Calculated properties

Crystal; Symmetry; Functional; Volume [Å³/atom]
Mg3(BO3)(OH)2F; #6; r2SCAN meta-GGA; 9.0
Tb7RuI12; #148; r2SCAN+rVV10; 37.0
ZrRh4Sn6; #121; r2SCAN meta-GGA; 20.7
Hf5VSi4; #83; r2SCAN meta-GGA; 17.3